First-principles data

compound	space group	theory	result
CaMg2Ni9	R-3m	r2SCAN meta-GGA	mean Bader charge (Ca) 1.33 e; mean Bader charge (Mg) 1.59 e; mean Bader charge (Ni) -0.50 e
CoTi4Se8	C2/m	r2SCAN meta-GGA	mean Bader charge (Co) 0.67 e; mean Bader charge (Ti) 1.67 e; mean Bader charge (Se) -0.92 e
Tb2AlGe3	Pnma	r2SCAN meta-GGA	mean Bader charge (Tb) 1.50 e; mean Bader charge (Al) 1.51 e; mean Bader charge (Ge) -1.50 e
Ca6PdSi2	P-62m	r2SCAN meta-GGA	mean Bader charge (Ca) 1.28 e; mean Bader charge (Pd) -2.67 e; mean Bader charge (Si) -2.50 e
Tl2BaNbCl8	P2/m	r²SCAN+rVV10	mean Bader charge (Tl) 0.77 e; mean Bader charge (Ba) 1.64 e; mean Bader charge (Nb) 2.18 e; mean Bader charge (Cl) -0.67 e
Sc3VNi12	P4/mmm	r2SCAN meta-GGA	mean Bader charge (Sc) 1.50 e; mean Bader charge (V) 1.15 e; mean Bader charge (Ni) -0.47 e
LaRhAuGa2	P4/nmm	r2SCAN meta-GGA	mean Bader charge (La) 1.63 e; mean Bader charge (Rh) -1.15 e; mean Bader charge (Au) -0.89 e; mean Bader charge (Ga) 0.21 e
TiMo2Cr2	Cmcm	r2SCAN meta-GGA	mean Bader charge (Ti) 1.14 e; mean Bader charge (Mo) -0.43 e; mean Bader charge (Cr) -0.14 e
RbO2H2F	P-42_1m	r2SCAN meta-GGA	mean Bader charge (Rb) 0.91 e; mean Bader charge (O) -0.68 e; mean Bader charge (H) 0.65 e; mean Bader charge (F) -0.83 e
BaCaReN3	P63/mmc	r2SCAN meta-GGA	mean Bader charge (Ba) 1.45 e; mean Bader charge (Ca) 1.57 e; mean Bader charge (Re) 1.42 e; mean Bader charge (N) -1.48 e
MgAu2In	Pm	r2SCAN meta-GGA	mean Bader charge (Mg) 1.61 e; mean Bader charge (Au) -1.15 e; mean Bader charge (In) 0.69 e
NiPdAlF6	C2/c	r²SCAN+U	mean Bader charge (Ni) 1.49 e; mean Bader charge (Pd) 0.81 e; mean Bader charge (Al) 2.63 e; mean Bader charge (F) -0.82 e
Y5Co3	I4/mcm	r2SCAN meta-GGA	mean Bader charge (Y) 1.26 e; mean Bader charge (Co) -2.11 e
ordered RuGe0.5Si0.5	P4/mmm	r2SCAN meta-GGA	mean Bader charge (Ru) -0.57 e; mean Bader charge (Ge) 0.38 e; mean Bader charge (Si) 0.76 e
TaNi6In	P4/mmm	r2SCAN meta-GGA	mean Bader charge (Ta) 1.36 e; mean Bader charge (Ni) -0.32 e; mean Bader charge (In) 0.53 e
LaYMgZn	F-43m	r2SCAN meta-GGA	mean Bader charge (La) 0.83 e; mean Bader charge (Y) 1.21 e; mean Bader charge (Mg) -0.46 e; mean Bader charge (Zn) -1.58 e
Zr3NiIrPtAl3	P-6	r2SCAN meta-GGA	mean Bader charge (Zr) 1.66 e; mean Bader charge (Ni) -3.00 e; mean Bader charge (Ir) -3.04 e; mean Bader charge (Pt) -2.77 e; mean Bader charge (Al) 1.28 e
ScAgGe	P-6m2	r2SCAN meta-GGA	mean Bader charge (Sc) 1.57 e; mean Bader charge (Ag) -0.80 e; mean Bader charge (Ge) -0.78 e
FrCrF4	P-62m	r²SCAN+U	mean Bader charge (Fr) 0.95 e; mean Bader charge (Cr) 2.07 e; mean Bader charge (F) -0.76 e
SrZn2Sb2	P-3m1	r²SCAN+rVV10	mean Bader charge (Sr) 1.41 e; mean Bader charge (Zn) 0.37 e; mean Bader charge (Sb) -1.08 e
C15H13CdN3O5S	P-1	r²SCAN+rVV10	mean Bader charge (N) -1.33 e; mean Bader charge (H) 0.19 e; mean Bader charge (Cd) 1.36 e; mean Bader charge (C) 0.21 e; mean Bader charge (O) -1.38 e; mean Bader charge (S) 4.03 e
ScRhPtSn	F-43m	r2SCAN meta-GGA	mean Bader charge (Sc) 1.64 e; mean Bader charge (Rh) -0.88 e; mean Bader charge (Pt) -1.32 e; mean Bader charge (Sn) 0.57 e
C10H12AgF4N2NbO3	Cmme	r²SCAN+rVV10	mean Bader charge (F) -0.72 e
MgCu6Zn5	Cmmm	r2SCAN meta-GGA	mean Bader charge (Mg) 1.59 e; mean Bader charge (Cu) -0.34 e; mean Bader charge (Zn) 0.10 e
AgZn2GaO4	I-42m	r2SCAN meta-GGA	mean Bader charge (Ag) 0.57 e; mean Bader charge (Zn) 1.30 e; mean Bader charge (Ga) 1.90 e; mean Bader charge (O) -1.27 e
Ru2InSi	P4/mmm	r2SCAN meta-GGA	mean Bader charge (Ru) -0.69 e; mean Bader charge (In) 0.54 e; mean Bader charge (Si) 0.83 e
Rb3OsO5	Cmcm	r2SCAN meta-GGA	mean Bader charge (Rb) 0.87 e; mean Bader charge (Os) 2.62 e; mean Bader charge (O) -1.05 e
Ba2CuReO6	R-3m	r2SCAN meta-GGA	mean Bader charge (Ba) 1.63 e; mean Bader charge (Cu) 0.93 e; mean Bader charge (Re) 2.99 e; mean Bader charge (O) -1.19 e
Ag2Ga8Al	C2/m	r2SCAN meta-GGA	mean Bader charge (Ag) -0.48 e; mean Bader charge (Ga) -0.03 e; mean Bader charge (Al) 1.22 e
C5H12ClN	P2_1/c	r²SCAN+rVV10	mean Bader charge (C) 0.24 e; mean Bader charge (H) 0.07 e; mean Bader charge (N) -1.29 e; mean Bader charge (Cl) -0.73 e
Zr8FeIr3	C222	r2SCAN meta-GGA	mean Bader charge (Zr) 1.10 e; mean Bader charge (Fe) -1.55 e; mean Bader charge (Ir) -2.43 e
ZnPtTaO6	P42nm	r2SCAN meta-GGA	mean Bader charge (Zn) 1.44 e; mean Bader charge (Pt) 1.90 e; mean Bader charge (Ta) 3.03 e; mean Bader charge (O) -1.06 e